Calculations on the reaction Ir(MeCp)(chd)* → Ir(chd)* + (MeCp)* on Ir(100) (chd: 1,3-cyclohexadiene) with optB88-vdW//rev-vdW-DF2 (remark: the same calculation in rev-vdW-DF2 missed its lab check; an adsorbate's ring lies on the surface, and has nearly left its metal) yield an E<sub>a</sub> from the adsorbed reactant of 0.59 eV.